DFT results

cleavage of the Ge–Ge bond in the Ge cluster model Ge(GeH3)F2-GeH3 by aqueous OH⁻, explicit solvation by 3 further H2O, 1 mol dm⁻³ etchant, by an associative mechanism
functional: ωB97M-V/C-PCM//B3LYP-D4
remark: this method missed its lab check; no saddle was found, so a constrained structure stands in for it
Gibbs energy of the second transition state relative to the separated reactants (Ge-Ge breaks, 25 °C): 41.5 kJ/mol

Si-N bond scission by aqueous HF in Si(NH2)(OH)2-N(SiH3)2 (a model cluster for Si3N4), explicit solvation by 3 further H2O, 1 mol dm⁻³ etchant, by an associative mechanism
functional: r2SCAN-D4/SMD//B3LYP-D4
remark: this method missed its lab check; in ωB97M-V/SMD it lies below a neighboring minimum, so is no barrier from that side
Gibbs energy of the second transition state relative to the separated reactants (H transfer, 25 °C): 19.5 kJ/mol
Gibbs energy of the third transition state relative to the separated reactants (2 H transfers, 25 °C): 24.5 kJ/mol

Si–Si bond rupture in aqueous medium with HF as the etching species (silicon represented by the cluster SiH2(OH)–Si(SiH3)3), explicit solvation by 3 further H2O, 1 mol dm⁻³ etchant, by an associative mechanism
functional: ωB97M-V/SMD//B3LYP-D4
remark: this method missed its lab check; in ωB97M-V/SMD it lies below a neighboring minimum, so is no barrier from that side; the vibrations don't confirm a saddle
Gibbs energy of the second transition state relative to the separated reactants (Si-Si breaks, 25 °C): 46.7 kJ/mol

aqueous-phase reaction SiH3-SiH3 + HF2⁻ (Si–Si cleavage, Si cluster model), explicit solvation by 3 further H2O, 1 mol dm⁻³ etchant, by an associative mechanism
functional: DLPNO-CCSD(T)/CBS//B3LYP-D4 plus ωB97M-V/SMD solvation
remark: this method missed its lab check; no saddle was found, so a constrained structure stands in for it; in ωB97M-V/SMD it lies below a neighboring minimum, so is no barrier from that side
Gibbs energy of the second transition state relative to the separated reactants (Si-Si breaks, 25 °C): 96.8 kJ/mol

aqueous cleavage of the Si-N bond of Si(NH2)2(OH)-NHSiH3 (a cluster model of silicon nitride) by water (helped by acetic acid), explicit solvation by 3 further H2O, 1 mol dm⁻³ etchant, by an associative mechanism
functional: LC-ωPBE-D3(BJ)/SMD//B3LYP-D4
remark: this method missed its lab check; in ωB97M-V/SMD it lies below a neighboring minimum, so is no barrier from that side
Gibbs energy of the second transition state relative to the separated reactants (H transfer, 25 °C): -2.9 kJ/mol
Gibbs energy of the fifth transition state relative to the separated reactants (H transfer, 25 °C): -23.0 kJ/mol

reaction of the F⁻ anion with the silicon nitride model compound Si(NH2)3-NHSi(OH)3 to break the Si–N bond under aqueous conditions, explicit solvation by 3 further H2O, 1 mol dm⁻³ etchant, by an associative mechanism
functional: ωB97M-V/C-PCM//B3LYP-D4
remark: this method missed its lab check; in ωB97M-V/SMD it lies below a neighboring minimum, so is no barrier from that side
Gibbs energy of the second transition state relative to the separated reactants (H transfer, 25 °C): 41.2 kJ/mol
Gibbs energy of the fourth transition state relative to the separated reactants (H transfer, 25 °C): 42.1 kJ/mol

aqueous-phase attack of the H2F3⁻ ion that cleaves the Si–N bond of Si(NH2)3-N(SiH3)2 (a cluster representing silicon nitride), explicit solvation by 3 further H2O, 1 mol dm⁻³ etchant, by an associative mechanism
functional: ωB97M-V/SMD//B3LYP-D4
remark: this method missed its lab check; in ωB97M-V/SMD it lies below a neighboring minimum, so is no barrier from that side
Gibbs energy of the second transition state relative to the separated reactants (H transfer, 25 °C): -0.4 kJ/mol

silicon nitride wet-etch step in which H2O cleaves the Si-N bond of the model cluster Si(OH)2F-NHSiH3 in aqueous solution, extra explicit H2O: 3, medium: pure water, mechanism: associative
functional: ωB97M-V/C-PCM//B3LYP-D4
remark: this method missed its lab check; in ωB97M-V/SMD it lies below a neighboring minimum, so is no barrier from that side
Gibbs energy of the second transition state relative to the separated reactants (H transfer, 25 °C): 48.5 kJ/mol

wet chemical oxidation of the Ge-Si bond in SiGe (cluster model GeH(SiH3)F-SiH3) by aqueous H2O2, with 3 extra water molecules treated explicitly, 1 mol L⁻¹ etchant, oxidation via a multistep mechanism
functional: LC-ωPBE-D3(BJ)/SMD//B3LYP-D4
remark: this method missed its lab check; no saddle was found, so a constrained structure stands in for it
Gibbs energy of the second transition state relative to the separated reactants (Ge-Si breaks, 25 °C): 112.6 kJ/mol

aqueous Si–N bond cleavage in Si(NH2)2(OH)-NHSiH3 (Si3N4 cluster model) by H2O with the assistance of NH3, explicit solvation by 3 further H2O, 1 mol dm⁻³ etchant, by an associative mechanism
functional: ωB97M-V/C-PCM//B3LYP-D4
remark: this method missed its lab check; in ωB97M-V/SMD it lies below a neighboring minimum, so is no barrier from that side
Gibbs energy of the second transition state relative to the separated reactants (H transfer, 25 °C): 61.8 kJ/mol
Gibbs energy of the fourth transition state relative to the separated reactants (H transfer, 25 °C): 46.8 kJ/mol

aqueous cleavage of the Si-O bond of Si(CH(CH3)2)(OH)2-OSiH3 (a cluster model of a low-k film or a silane's monolayer) by HF, explicit solvation by 3 further H2O, 1 mol dm⁻³ etchant, by an associative mechanism
functional: PBE0-D3(BJ)/SMD//B3LYP-D4
remark: this method missed its lab check; in ωB97M-V/SMD it lies below a neighboring minimum, so is no barrier from that side
Gibbs energy of the second transition state relative to the separated reactants (H transfer, 25 °C): 57.7 kJ/mol

the aqueous cleavage of the Si-Ge bond of Si(GeH3)(OH)2-GeH3 (a cluster model of SiGe) by acid hydrolysis with H3O⁺, 3 further explicit waters, etchant at 1 mol/L, direct path with no adduct
functional: LC-ωPBE-D3(BJ)/SMD//B3LYP-D4
remark: this method missed its lab check; in ωB97M-V/SMD it lies below a neighboring minimum, so is no barrier from that side; probably too high, as the hydronium must stay beside the bond
Gibbs energy of the second transition state relative to the separated reactants (2 H transfers, 25 °C): 115.9 kJ/mol

the aqueous cleavage of the Nb-N bond of NbO(OH)2-NHNbO(OH)2 (a cluster model of the oxidised surface of a nitride of Nb) by F⁻, 3 further explicit waters, etchant at 1 mol/L, a path on which the metal first binds the new group
functional: ωB97M-V/C-PCM//B3LYP-D4
remark: this method missed its lab check; the vibrations don't confirm a saddle; includes the metal's uptake of water; the metal may hold too few waters; forms with a further bridge, which can be much lower, were left out
Gibbs energy of the second transition state relative to the separated reactants (Nb-N breaks, 25 °C): -68.0 kJ/mol

aqueous HF + H3O⁺ etch step on an oxidized Hf nitride surface (cluster Hf(OH)3-NHHf(OH)3, Hf-N bond broken), 1 M pre-complexed etchant, +3 explicit H2O, new metal-ligand bond forms first
functional: PBE0-D3(BJ)/SMD//B3LYP-D4
remark: this method missed its lab check; no saddle was found, so a constrained structure stands in for it; includes the metal's uptake of water; the metal may hold too few waters; forms with a further bridge, which can be much lower, were left out
Gibbs energy of the second transition state relative to the separated reactants (Hf-N breaks, 25 °C): -159.6 kJ/mol

OH⁻ attack in aqueous solution that breaks the Si–Si bond of SiF-Si at a (111)-type corner of a ten-atom silicon cage passivated with hydrogen, explicit solvation by 3 further H2O, 1 mol dm⁻³ etchant, by an associative mechanism
functional: PBE0-D3(BJ)/SMD//B3LYP-D4
remark: this method missed its lab check; no saddle was found, so a constrained structure stands in for it
Gibbs energy of the second transition state relative to the separated reactants (Si-Si breaks, 25 °C): 15.0 kJ/mol

HF-mediated Si–N bond breaking with H3O⁺ participation in the Si(NHSiH3)(NH2)2-NH2 cluster model of SiN_x in aqueous media, 1 M pre-complexed etchant, +3 explicit H2O, associative route
functional: PBE0-D3(BJ)/SMD//B3LYP-D4
remark: this method missed its lab check; in ωB97M-V/SMD it lies below a neighboring minimum, so is no barrier from that side
Gibbs energy of the second transition state relative to the separated reactants (2 H transfers, 25 °C): -58.4 kJ/mol

the aqueous cleavage of the Si-O bond of Si(OH)-O at a corner of the cage Si4O6, whose other corners bear H (a cluster model of SiO2) by water, 3 further explicit waters, in pure water, associative path
functional: ωB97M-V/SMD//B3LYP-D4
remark: this method missed its lab check; in ωB97M-V/SMD it lies below a neighboring minimum, so is no barrier from that side
Gibbs energy of the second transition state relative to the separated reactants (H transfer, 25 °C): 41.2 kJ/mol

aqueous cleavage of the Ge-N bond of Ge(OH)3-NHGeH3 (a cluster model of germanium oxynitride) by acid hydrolysis with H3O⁺, explicit solvation by 3 further H2O, 1 mol dm⁻³ etchant, by an associative mechanism
functional: PBE0-D3(BJ)/SMD//B3LYP-D4
remark: this method missed its lab check; in ωB97M-V/SMD it lies below a neighboring minimum, so is no barrier from that side
Gibbs energy of the second transition state relative to the separated reactants (H transfer, 25 °C): -4.4 kJ/mol

aqueous Si–N bond cleavage in Si(NH2)2(OH)-NH2 (Si3N4 cluster model) by H2O with the assistance of H3PO4, explicit solvation by 3 further H2O, 1 mol dm⁻³ etchant, by an associative mechanism
functional: PBE0-D3(BJ)/SMD//B3LYP-D4
remark: this method missed its lab check; in ωB97M-V/SMD it lies below a neighboring minimum, so is no barrier from that side
Gibbs energy of the second transition state relative to the separated reactants (2 H transfers, 25 °C): -22.1 kJ/mol

the aqueous cleavage of the Ge-Ge bond of Ge(GeH3)3-GeH3 (a cluster model of germanium) by water, 3 further explicit waters, in pure water, direct path with no adduct
functional: ωB97M-V/C-PCM//B3LYP-D4
remark: this method missed its lab check; in ωB97M-V/SMD it lies below a neighboring minimum, so is no barrier from that side
Gibbs energy of the second transition state relative to the separated reactants (H transfer, 25 °C): 189.7 kJ/mol
Gibbs energy of the third transition state relative to the separated reactants (H transfer, 25 °C): 177.4 kJ/mol

silicon nitride wet-etch step in which H2O cleaves the Si-N bond of the model cluster Si(NH2)2F-NHSiH3 in aqueous solution, 1 further explicit water, in pure water, associative path
functional: r2SCAN-D4/SMD//B3LYP-D4
remark: this method missed its lab check; in ωB97M-V/SMD it lies below a neighboring minimum, so is no barrier from that side
Gibbs energy of the second transition state relative to the separated reactants (H transfer, 25 °C): 21.7 kJ/mol
Gibbs energy of the third transition state relative to the separated reactants (H transfer, 25 °C): 24.2 kJ/mol

the aqueous cleavage of the Ge-Si bond of GeHF2-SiH3 (a cluster model of SiGe) by OH⁻, 3 further explicit waters, etchant at 1 mol/L, associative path
functional: DLPNO-CCSD(T)/CBS//B3LYP-D4 plus ωB97M-V/SMD solvation
remark: this method missed its lab check; no saddle was found, so a constrained structure stands in for it
Gibbs energy of the second transition state relative to the separated reactants (Ge-Si breaks, 25 °C): 87.2 kJ/mol

HF2⁻-induced Si–O bond scission in Si(CH3)3–OSiH3 (low-k OSG cluster model) in aqueous solution, explicit solvation by 3 further H2O, 1 mol dm⁻³ etchant, by an associative mechanism
functional: r2SCAN-D4/SMD//B3LYP-D4
remark: this method missed its lab check; in ωB97M-V/SMD it lies below a neighboring minimum, so is no barrier from that side
Gibbs energy of the second transition state relative to the separated reactants (Si-O breaks and H transfer, 25 °C): 76.9 kJ/mol

the aqueous cleavage of the Ga-P bond of Ga(OH)2(H2O)-PH2 (a cluster model of GaP) by acid hydrolysis with H3O⁺, 1 further explicit water, etchant at 1 mol/L, hydrolysis
functional: PBE0-D3(BJ)/SMD//B3LYP-D4
remark: this method missed its lab check; in ωB97M-V/SMD it lies below a neighboring minimum, so is no barrier from that side; includes the metal's uptake of water; the metal may hold too few waters; with so few waters the separated reactants lie too high, so the etchant seems too reactive
Gibbs energy of the second transition state relative to the separated reactants (Ga-P breaks, 25 °C): 0.9 kJ/mol

Ga(OH)2(H2O)–PH2 + H2O (aqueous Ga–P cleavage, GaP cluster model), +3 explicit H2O, pure H2O, hydrolysis
functional: LC-ωPBE-D3(BJ)/SMD//B3LYP-D4
remark: this method missed its lab check; in ωB97M-V/SMD it lies below a neighboring minimum, so is no barrier from that side; includes the metal's uptake of water; the metal may hold too few waters
Gibbs energy of the second transition state relative to the separated reactants (Ga-P breaks, 25 °C): 4.0 kJ/mol

aqueous cleavage of the B-O bond of B(OH)2-OSi(OH)3 (a cluster model of borosilicate glass) by water (helped by ethylenediamine), explicit solvation by 3 further H2O, 1 mol dm⁻³ etchant, by an associative mechanism
functional: PBE0-D3(BJ)/SMD//B3LYP-D4
remark: this method missed its lab check; in ωB97M-V/SMD it lies below a neighboring minimum, so is no barrier from that side
Gibbs energy of the second transition state relative to the separated reactants (2 H transfers, 25 °C): 14.4 kJ/mol

cleavage of the Ge–Ge bond in the Ge cluster model GeH2F-GeH3 by aqueous OH⁻, explicit solvation by 3 further H2O, 1 mol dm⁻³ etchant, by an associative mechanism
functional: r2SCAN-D4/SMD//B3LYP-D4
remark: this method missed its lab check; no saddle was found, so a constrained structure stands in for it
Gibbs energy of the second transition state relative to the separated reactants (Ge-Ge breaks, 25 °C): 66.2 kJ/mol

Si–N bond cleavage in Si(OSiH3)2(NH2)-NHSiH3 (silicon oxynitride cluster model) via acid hydrolysis with H3O⁺ in water, explicit solvation by 3 further H2O, 1 mol dm⁻³ etchant, by an associative mechanism
functional: ωB97M-V/C-PCM//B3LYP-D4
remark: this method missed its lab check; in ωB97M-V/SMD it lies below a neighboring minimum, so is no barrier from that side
Gibbs energy of the second transition state relative to the separated reactants (H transfer, 25 °C): 13.7 kJ/mol

H3O⁺-mediated Ga–As bond hydrolysis in Ga(OH)2(H2O)–AsH2 (GaAs cluster model) in aqueous solution, microsolvated by 3 additional H2O, c(etchant) = 1 mol/L, bond hydrolysis
functional: ωB97M-V/SMD//B3LYP-D4
remark: this method missed its lab check; in ωB97M-V/SMD it lies below a neighboring minimum, so is no barrier from that side; includes the metal's uptake of water; the metal may hold too few waters
Gibbs energy of the second transition state relative to the separated reactants (Ga-As breaks, 25 °C): 8.1 kJ/mol

aqueous cleavage of the Si-O bond of Si(OSi(OH)3)(OH)2-OSi(OH)3 (a cluster model of SiO2) by HF with H3O⁺, 1 M pre-complexed etchant, +3 explicit H2O, associative route
functional: PBE0-D3(BJ)/SMD//B3LYP-D4
remark: this method missed its lab check; in ωB97M-V/SMD it lies below a neighboring minimum, so is no barrier from that side
Gibbs energy of the second transition state relative to the separated reactants (H transfer, 25 °C): 38.6 kJ/mol
Gibbs energy of the third transition state relative to the separated reactants (H transfer, 25 °C): 37.4 kJ/mol

Si-O scission by F⁻ (aqueous, HSQ cluster model SiH2(OH)-OSiH3), explicit solvation by 3 further H2O, 1 mol dm⁻³ etchant, by an associative mechanism
functional: ωB97M-V/C-PCM//B3LYP-D4
remark: this method missed its lab check; no saddle was found, so a constrained structure stands in for it
Gibbs energy of the second transition state relative to the separated reactants (Si-O breaks, 25 °C): 56.8 kJ/mol

P-O cleavage in PO(OH)2-OPO(OH)2 (cluster model of PSG, etchant: HF2⁻, solvent: water), explicit solvation by 3 further H2O, 1 mol dm⁻³ etchant, by an associative mechanism
functional: r2SCAN-D4/SMD//B3LYP-D4
remark: this method missed its lab check; in ωB97M-V/SMD it lies below a neighboring minimum, so is no barrier from that side
Gibbs energy of the second transition state relative to the separated reactants (H transfer, 25 °C): -10.2 kJ/mol